Simulation summary

HfO2 [Pca21], C on O's site next to Si on Hf's site, charge +4, at a 4-fold site of O, C1 symmetry, local vibrational mode: the 2nd highest of 5, mainly a stretch of O-C by r2SCAN meta-GGA (remark: its lab check passed, but had no case like this) -> vibrational frequency in the harmonic approximation 1403 1/cm, harmonic LVM frequency (defect carbon as ¹³C instead of ¹²C) 1367 1/cm, harmonic frequency ω with an O atom 1.28 Å away from the defect's C labeled as ¹⁸O instead of ¹⁶O 1378 1/cm
the reaction chd* → cyclo[CH2CHCHCHCHCH]* + H* on Ru(0001) precovered with 1.9 (MeCp) per nm², 1.59 nm² cell, chd: 1,3-cyclohexadiene by RPBE//rev-vdW-DF2 (remark: any barrier to entering the layer is left out) -> saddle-point energy with respect to the gaseous reactant 0.21 eV
WF6(ads) on Si-terminated t-WSi2(112) with preadsorbed Si (14.5 nm⁻²), surface cell area 1.24 nm² by RPBE//rev-vdW-DF2 (remark: the same calculation in rev-vdW-DF2 missed its lab check on clean surfaces; an adsorbed state may be short-lived; the search may have missed a lower arrangement of the layer; it binds differently on the clean surface) -> change in adsorption energy relative to the clean surface (positive = weaker binding) 0.33 eV
rock-salt MgO with 2 Ge for Mg and 2 Mg vacancies in 16 formula units, lowest arrangement found, stress-free, space group P4mm, pseudocubic axes a ≤ b ≤ c by DFT (PBEsol) (remark: the same calculation in PBEsol on the r2SCAN+rVV10 structure missed its lab check) -> electronic contribution to the permittivity along a 3.39, optical dielectric constant along the b axis 3.27, optical permittivity ε_∞ along c 3.27
a shorted capacitor of tetragonal (P4mm) PbTiO3 (001) on SrO-ended SrRuO3(001) and under Pt(001), 17 cation planes thick, ending in TiO2, cubic perovskite SrRuO3 and fcc Pt strained to fit the film, abrupt single-domain model, polarized away from the top interface, reached by spontaneous reversal from the opposite polarity by PBEsol with a finer k-mesh on r2SCAN+rVV10 geometries (remark: the same calculation in HSE06 missed its lab check; carriers spilled into the film in r2SCAN+rVV10, so barriers and fields reflect a pinned band edge, not the interface) -> φ_Bn at the interface where P points from the electrode into the film 0.60 eV, Φ_n (P pointing toward the interface) -0.22 eV, hole barrier height for polarization directed away from the interface 1.05 eV, hole injection barrier at the electrode to which the polarization points 1.87 eV
gas-phase conversion of HfF4 to Hf(CH3CH2O)F3 via protonolysis by CH3CH2OH with release of HF by PW6B95-D3(BJ)//ωB97X-D3(BJ) (remark: the same calculation in ωB97M-V missed its lab check on transition metals' reaction enthalpies) -> enthalpy of reaction at 298 K 25.8 kJ mol⁻¹
bare anatase TiO2(101), reaction N2H4 → NHNH2* + H* (dissociative adsorption), 1.16 nm² cell by transition-state theory on r2SCAN+rVV10 (remark: this method missed its lab check on barriers; a higher saddle may lie on the way) -> log10 of the barrier-crossing rate in s⁻¹ per vacant site from the gas phase at 400 °C and 1 Torr 4.1, log10 k for the surface reaction of the adsorbed reactant (k in s⁻¹, 100 °C) -0.8, log10 k for the surface reaction of the adsorbed reactant (k in s⁻¹, 200 °C) 1.9, log10 k for the surface reaction of the adsorbed reactant (k in s⁻¹, 300 °C) 3.7, log10 k for the surface reaction of the adsorbed reactant (k in s⁻¹, 400 °C) 4.9
a-SiO2 with surface Si–CH3 groups (4.1 nm⁻²), one impact of a neutral 35 eV Ar atom, incident along the normal, on a line that passes 0.98 Å from H 1.2 Å above the top and 1.54 Å from H 1.4 Å above the top, slab at 0 K by r2SCAN molecular dynamics (remark: one trajectory, not a mean; a learned potential made the glass) -> largest depth attained by Ar along the inward normal from the uppermost host atom (negative above it) 4.56 Å, closest approach d_min of the incident particle to any C atom 2.01 Å, closest approach d_min of the incident particle to any H atom 1.73 Å, closest approach d_min of the incident particle to any O atom 2.03 Å, closest approach d_min of the incident particle to any Si atom 1.83 Å